DFT results

a free pair of neutral strontium and cesium atoms (lowest electronic state found, relative to the separated-atom limit) was studied in scalar-relativistic PBE0 (remark: not checked against measurements), where its interaction energy (1.4 Å apart) equals 71.13 eV, its interaction energy (1.5 Å apart) equals 51.92 eV, its interaction energy (1.6 Å apart) equals 37.80 eV, its interaction energy (1.8 Å apart) equals 20.61 eV, its interaction energy (2 Å apart) equals 11.54 eV and its interaction energy (2.2 Å apart) equals 6.653 eV.

a free pair of neutral chromium and manganese atoms (lowest electronic state found, relative to the separated-atom limit) was studied in scalar-relativistic ωB97M-V (remark: not checked against measurements), where its interaction energy (1.8 Å apart) equals 1.497 eV, its interaction energy (2 Å apart) equals 0.520 eV and its interaction energy (2.2 Å apart) equals -0.034 eV.